{"compound": "elemental ruthenium", "space_group": "P6₃/mmc", "system": "C_i-O_i defect pair, 96-site supercell, 2.46 Å apart, sharing 2 host neighbours, C beside 6 Ru, O beside 4 Ru", "method": "PBEsol on rescaled r²SCAN geometries", "remark": "not checked against measurements; may not be converged with the cell's size", "binding energy Eb (positive values indicate an attractive interaction) [eV]": -0.268}